Computed values

compound & case & method & remark & CBM depth below vacuum [eV] \\
\hline
ordered WSe$_{1.5}$Te$_{0.5}$ & free-standing 2D crystal, uniaxial strain of +3% in the sheet plane, transverse to the shortest primitive vector, no Poisson relaxation & DFT (PBEsol) & doubtful & 3.92 \\
C1 Ge2 O2 & free-standing 2D crystal & PBE+D3 & - & 6.14 \\